Simulation summary

r²SCAN+rVV10 run on hydroxylated rutile SnO2(110), with 4.7 terminal OH and 4.7 bridging OH per nm², reaction O-H* + In(NMe2)3 → O-In(NMe2)2* + HNMe2 (first ligand exchange), 1.29 nm² cell (remark: not checked against measurements; sensitive to the slab's thickness) finished: reaction energy with both reactants and products at infinite separation = -1.32 eV, reaction energy to the adsorbed product state, referenced to the separated reactants, before desorption = -2.63 eV, desorption energy of the gas-phase product = 1.32 eV